Simulation summary

Crystal  Case  Method  Remark  ΔEB(In 1s, initial state) with respect to the pristine-film In average [eV]  Defect-induced initial-state shift in the In 1s binding energy of the same atom [eV]
amorphous InGaZnO4 with a low mass density of 4.75 g cm⁻³  In atom (bonded to 5 O; to 4 O without the defect; 3.38 Å from the defect) at interstitial H (charge +1; as a hydroxyl; nearest metals Ga at 2.3 Å, Ga at 2.6 Å, In at 2.7 Å, Ga at 2.9 Å and Ga at 3.1 Å)  r2SCAN  not checked against measurements; a learned potential made the glass; includes a lasting rearrangement of the glass; without the cell's charged background, about 0.2 eV higher per unit of positive charge; with the core hole its sign may differ  0.40  0.04